First-principles data

LAK on r2SCAN geometries gives an O atom (bonded to 1 In and 2 Ga; 2.75 Å from the defect) at interstitial H (charge +1; as a hydroxyl; nearest metals Ga at 2.5 Å, In at 2.6 Å, Ga at 2.6 Å, Ga at 2.7 Å and In at 2.8 Å) in amorphous In-Ga mixed oxide with a molar In-to-Ga ratio of 1:1 (remark: such values missed their lab check; a learned potential made the glass; includes a lasting rearrangement of the glass) a ¹⁷O NMR quadrupolar coupling parameter C_Q of 5.36 MHz.
r²SCAN gives an O atom (bonded to 2 Ga and 1 Zn; 2.87 Å from the defect) at interstitial H (charge -1; as H on metal; nearest metals Zn at 1.6 Å, Zn at 1.7 Å, Ga at 3.2 Å, Ga at 3.2 Å and Ga at 3.5 Å) in amorphous Ga-Zn mixed oxide with a molar Ga-to-Zn ratio of 1:1 (remark: such values missed their lab check; a learned potential made the glass; usually not the lowest form at this charge; includes a lasting rearrangement of the glass) a ¹⁷O NMR quadrupolar coupling parameter C_Q of 5.07 MHz and a quadrupolar asymmetry parameter ηQ of 0.89.
HSE06 on r2SCAN geometries gives an O atom (bonded to 1 In and 2 Ga at 1.83 to 2.16 Å) in amorphous In-Ga-Zn oxide (In:Ga:Zn = 2:1:1) (defect-free, quenched sample 8) (remark: such values missed their lab check; a learned potential made the glass) a ¹⁷O NMR quadrupolar coupling parameter C_Q of 4.67 MHz.
LAK on r2SCAN geometries gives an O atom (bonded to 3 Ga; 3.66 Å from the defect) (the higher in coupling of 2 such) at interstitial H (charge -1; as a hydroxyl; nearest metals Ga at 2.4 Å, Ga at 2.4 Å, Ga at 2.5 Å, Ga at 2.7 Å and In at 2.9 Å) in amorphous In-Ga mixed oxide with a molar In-to-Ga ratio of 1:2 (remark: such values missed their lab check; a learned potential made the glass; metals trap two of the electrons, and in HSE06 such forms are almost never as stable as charge +1; includes a lasting rearrangement of the glass) a ¹⁷O NMR quadrupolar coupling parameter C_Q of 5.38 MHz.
LAK on r2SCAN geometries predicts that an O atom (bonded to 1 In, 2 Ga and 1 Zn; 2.97 Å from the defect) at an O vacancy (charge +2; the missing O was bonded to 1 In, 1 Ga and 1 Zn; nearest metals Zn at 2.4 Å, Ga at 2.8 Å, In at 2.9 Å, Ga at 3.1 Å and Ga at 3.2 Å) in amorphous In-Ga-Zn-O (In:Ga:Zn = 1:2:1) (remark: such values missed their lab check; a learned potential made the glass; the sign means little, as η is near 1) has a ¹⁷O NMR quadrupolar coupling parameter C_Q of -2.38 MHz.
r²SCAN gives an O atom (bonded to 4 Zn; 2.59 Å from the defect) at an O vacancy holding two H (charge 0; as two H on metals; the missing O was bonded to 2 In and 2 Zn; nearest metals Zn at 2.1 Å, Zn at 2.1 Å, In at 2.2 Å, In at 2.8 Å and Zn at 3.2 Å) in amorphous In-Zn mixed oxide with a molar In-to-Zn ratio of 1:5 (remark: such values missed their lab check; a learned potential made the glass) a ¹⁷O NMR quadrupolar coupling parameter C_Q of -2.00 MHz and a quadrupolar asymmetry parameter ηQ of 0.53.
LAK on r2SCAN geometries predicts that an O atom (neighbours Ga at 1.91 Å (which has 3 O), In at 2.10 Å (5 O), In at 2.20 Å (5 O); 3.1 Å from the defect) at an O vacancy with one H 2.0 Å away (charge -1; as H on metal; the missing O was bonded to 1 In, 1 Ga and 1 Zn; the metals nearest to the vacant site are Zn at 1.6 Å, Ga at 1.7 Å, In at 2.3 Å, Zn at 3.4 Å and In at 3.4 Å) in amorphous In-Ga-Zn-O (In:Ga:Zn = 5:1:6) (remark: such values missed their lab check; a learned potential made the glass; it may ionize in a larger cell; metals trap two of the electrons, and in HSE06 such forms are almost never as stable as charge +1) has a ¹⁷O NMR quadrupolar coupling parameter C_Q of -3.76 MHz and a quadrupolar asymmetry parameter ηQ of 0.76.
HSE06 on r2SCAN geometries predicts that an O atom (bonded to 1 Ga and 3 Zn; 3.51 Å from the defect) at an O vacancy holding two H (charge 0; as two H on metals; the missing O was bonded to 1 Ga and 3 Zn; nearest metals Ga at 1.6 Å, Zn at 2.1 Å, Zn at 2.2 Å, Zn at 3.0 Å and Zn at 3.5 Å) in amorphous Ga-Zn mixed oxide with a molar Ga-to-Zn ratio of 1:5 (remark: such values missed their lab check; a learned potential made the glass; includes a lasting rearrangement of the glass) has a ¹⁷O NMR quadrupolar coupling parameter C_Q of 2.29 MHz.